Computed values

| compound | case | theory | remark | result |
|---|---|---|---|---|
| dehydrated amorphous SiO2 with 1.4 free OH groups per nm² and strained, exposed Si atoms | HfCl4 adsorbed, in-plane cell area 1.45 nm² | transition-state theory on HSE06-D3(BJ)//r²SCAN+rVV10 | not checked against measurements; one patch of a glass that a learned potential made; the slab has a lower form | activation energy of non-dissociative desorption at 250 °C (Arrhenius) 1.24 eV; log10 of the rate constant for non-dissociative desorption in s⁻¹ at 150 °C 2.3; log10 of the rate constant for non-dissociative desorption in s⁻¹ at 250 °C 5.2; log10 of the rate constant for non-dissociative desorption in s⁻¹ at 350 °C 7.1; log10 of the rate constant for non-dissociative desorption in s⁻¹ at 450 °C 8.4 |
| amorphous MoO3 slab with a surface OH density of 4.1 per nm², modeling the native oxide on molybdenum | MoCl5 adsorbed on a full inhibitor layer of butylphosphonic acid (bound by BuPO3H2 + OH* → PC4H10O3* + H2O; 3.4 per nm²), in-plane cell area 1.46 nm² | transition-state theory on rev-vdW-DF2//r²SCAN+rVV10 | not checked against measurements; one patch of a glass that a learned potential made; with estimated vibrations | activation energy of non-dissociative desorption at 400 °C (Arrhenius) 0.84 eV; log10 of the rate constant for non-dissociative desorption in s⁻¹ at 250 °C 9.2; log10 of the rate constant for non-dissociative desorption in s⁻¹ at 400 °C 11.1; log10 of the rate constant for non-dissociative desorption in s⁻¹ at 550 °C 12.2 |
| amorphous HfO2 with 6.7 OH per nm² | trichloro(propyl)silane adsorbed, 1.19 nm² cell | transition-state theory on optB88-vdW//r²SCAN+rVV10 | not checked against measurements; includes a rearrangement of the surface; one patch of a glass that a learned potential made | activation energy of non-dissociative desorption at 250 °C (Arrhenius) 0.82 eV; log10 of the rate constant for non-dissociative desorption in s⁻¹ at 150 °C 9.1; log10 of the rate constant for non-dissociative desorption in s⁻¹ at 250 °C 11.0; log10 of the rate constant for non-dissociative desorption in s⁻¹ at 350 °C 12.3; log10 of the rate constant for non-dissociative desorption in s⁻¹ at 450 °C 13.1 |
| pristine W(110) | bis(acetylacetonato)dioxomolybdenum adsorbed on a full inhibitor layer of acetic acid (bound by AcOH → C2H3O2* + ½ H2; 7.4 per nm²), less one molecule per cell,, in-plane cell area 1.48 nm² | transition-state theory on optB88-vdW//r²SCAN+rVV10 | not checked against measurements; with estimated vibrations | activation energy of non-dissociative desorption at 250 °C (Arrhenius) 0.83 eV; log10 of the rate constant for non-dissociative desorption in s⁻¹ at 150 °C 8.7; log10 of the rate constant for non-dissociative desorption in s⁻¹ at 250 °C 10.6; log10 of the rate constant for non-dissociative desorption in s⁻¹ at 350 °C 11.8 |